{"compound": "Ag4In4Te7Se", "space_group": "P1", "method": "LDA", "remark": "doubtful: it includes the strain energy of another functional's geometry", "energy of mixing from AgInTe2 and AgInSe2 in the P21 structure [meV/atom]": 2.391}
{"compound": "orthorhombic ZnHgS2", "space_group": "Pna2_1", "system": "As_S (site 1 of 2), 1 of 16 replaced", "method": "r²SCAN+rVV10", "calculated widest gap near the Fermi level [eV]": 0.888, "calculated gap between filled and empty levels [eV]": 0.000}
{"compound": "HfTiVSe6", "space_group": "Cm", "system": "sheet, 2 layers", "method": "HSE06+D3(BJ)", "net moment [μB per atom]": 0.2}
{"compound": "cubic CuNiYMg", "space_group": "F-43m", "system": "neutral Mg_Cu, 32 atoms per supercell, pure elements as reference", "method": "HSE06", "remark": "doubtful: it includes the strain energy of another functional's geometry", "defect formation energy [eV]": 0.7}
{"compound": "triclinic Cu4Mg4ScCa", "space_group": "P-1", "method": "BEEF-vdW", "density of states within about 0.4 eV of the Fermi level [states/eV per atom]": 0.582}
{"compound": "CdHg4Se2Te3", "space_group": "I-4m2", "method": "r²SCAN", "lattice constant a [Å]": 4.554, "lattice constant c [Å]": 31.84, "density [g/cm³]": 7.320, "mean distance to the nearest neighbour [Å]": 2.756, "shortest distance between two atoms [Å]": 2.711}
{"compound": "monoclinic ZnHg2Mg2S5", "space_group": "Cm", "system": "neutral Va_S (next to 1 Hg, 1 Mg and 2 Zn), 30 atoms per supercell, pure elements as reference", "method": "BLYP", "defect formation energy [eV]": 2.3}
{"compound": "tetragonal La2AsSe", "space_group": "P4/mmm", "system": "neutral Va_La (next to 2 As and 4 Se), 32 atoms per supercell, pure elements as reference", "method": "r²SCAN", "remark": "doubtful", "defect formation energy [eV]": 3.0}
{"compound": "hexagonal Mo3BaSe3(10-10) surface", "space_group": "P6_3/m", "system": "d_slab = 7.7 Å", "method": "vdW-DF3-opt1", "density of states within about 0.2 eV of the Fermi level [states/eV per atom]": 0.407}
{"compound": "orthorhombic Cd2KF5(100) surface", "space_group": "Immm", "system": "d_slab = 3.5 Å", "method": "HSE06", "calculated band gap [eV]": 5.5}
{"compound": "orthorhombic Sn2Cu(001) surface", "space_group": "Pnma", "system": "d_slab = 11.7 Å", "method": "PET-MAD-S 1.6 (machine-learned potential)", "surface energy [J/m²]": 0.4}
{"compound": "CaRhSiN", "space_group": "P4/nmm", "method": "optB86b-vdW", "density of states within about 0.4 eV of the Fermi level [states/eV per atom]": 0.183}
{"compound": "chalcopyrite SnZnAs2", "space_group": "I-42d", "system": "S_As, 1 of 16 replaced", "method": "PBEsol", "substitution energy [eV]": -0.1}
{"compound": "monoclinic PtLa2Si2", "space_group": "C2/m", "method": "PBEsol", "energy of formation [eV per atom]": -1.0}
{"compound": "ε-FeSi-type NiSi", "method": "MS-PBEl", "density of states within about 0.4 eV of the Fermi level [states/eV per atom]": 0.343}
{"compound": "tetragonal Zn4Ti3Hf", "space_group": "P4/mmm", "method": "r²SCAN", "lattice constant a [Å]": 3.160, "lattice constant c [Å]": 12.67}
{"compound": "triclinic Sn3CuAu", "space_group": "P-1", "system": "neutral Cu_Au, 30 atoms per supercell, pure elements as reference", "method": "SevenNet-0 (machine-learned potential)", "defect formation energy [eV]": 0.6}
{"compound": "tetragonal GaIr2Ti", "space_group": "P4/mmm", "system": "Al_Ga, 1 of 8 replaced", "method": "HSE06", "remark": "doubtful: it includes the strain energy of another functional's geometry", "substitution energy [eV]": -0.9}
{"compound": "PtAg2Cu3", "space_group": "Pmmm", "system": "Li substituting for Ag, 1 in 12", "method": "r²SCAN", "lattice constant a [Å]": 2.737, "lattice constant b [Å]": 3.757, "lattice constant c [Å]": 8.178, "mean distance from the doped site to its 12 nearest neighbours [Å]": 2.709, "change in volume per atom [%]": -0.865}
{"compound": "Cr2W", "system": "thin (001)-oriented layer, around 13 Å in thickness", "method": "r²SCAN", "remark": "doubtful", "net moment [μB per atom]": 0.5}
{"compound": "monoclinic AgSeO3", "space_group": "P2_1/m", "system": "ultrathin sheet, 1-layer", "method": "HSE03", "calculated band gap [eV]": 0.0}
{"compound": "Heusler Co2MnSi", "space_group": "Fm-3m", "system": "Cd_Mn, x_Cd = 12.5%", "method": "r²SCAN-L", "density of states within about 0.4 eV of the Fermi level [states/eV per atom]": 0.348, "spin polarisation near the Fermi level [%]": 80.01, "net spin moment of the cell [μB]": 35, "largest spin moment on one atom [μB]": 3.054}
{"compound": "Pd7InSb2As2", "space_group": "C2/m", "system": "(100) surface, 8.1 Å film", "method": "PET-OMAD-S (machine-learned potential)", "surface energy [J/m²]": 0.9}
{"compound": "Sr2Ag3GaAl4", "space_group": "P-4m2", "method": "HSE06", "energy of formation [eV per atom]": -0.3}